Formula	Symmetry	System	Method	Magnetization M [μB per atom]
MnRu₂As(110) surface	No. 225	8.4 Å thick layer	WC	0.81
Ti₂CrGa₂	No. 127	-	GGA-PBEsol	0.23